Pb₃SrO₄ (Pm3̄m) / SevenNet-l3i5 (machine-learned potential) / Poisson's ratio (Hill average): 0.307 / longitudinal speed of sound in a polycrystal: 3.804 km/s / transverse speed of sound in a polycrystal: 2.007 km/s / elastic Debye temperature: 255.2 K
Au₂S (Pn3̄m), external pressure of 1 GPa / PBEsol / Poisson's ratio (Hill average): 0.486 / longitudinal speed of sound in a polycrystal: 3.007 km/s / transverse speed of sound in a polycrystal: 0.492 km/s / elastic Debye temperature: 58.40 K
Au₂SbTe (Amm2) / PBEsol / Poisson's ratio (Hill average): 0.351 / longitudinal speed of sound in a polycrystal: 2.496 km/s / transverse speed of sound in a polycrystal: 1.197 km/s / elastic Debye temperature: 140.0 K
Ca₆Mg₂N (Fm3̄m) / PBEsol / Poisson's ratio (Hill average): 0.287 / longitudinal speed of sound in a polycrystal: 5.016 km/s / transverse speed of sound in a polycrystal: 2.743 km/s / elastic Debye temperature: 294.5 K
Zr₃AuN (Pm3̄m) / PBEsol / Poisson's ratio (Hill average): 0.308 / longitudinal speed of sound in a polycrystal: 5.417 km/s / transverse speed of sound in a polycrystal: 2.854 km/s / elastic Debye temperature: 368.3 K
TaRuIrCo (Pmmm) / PBEsol / Poisson's ratio (Hill average): 0.276 / longitudinal speed of sound in a polycrystal: 5.686 km/s / transverse speed of sound in a polycrystal: 3.163 km/s / elastic Debye temperature: 439.5 K
CoPt₇ (Fm3̄m) / SOGGA / Poisson's ratio (Hill average): 0.349 / longitudinal speed of sound in a polycrystal: 4.526 km/s / transverse speed of sound in a polycrystal: 2.181 km/s / elastic Debye temperature: 299.9 K
Ba2SrCa (F-43m) / HSE06 / Poisson's ratio (Hill average): 0.238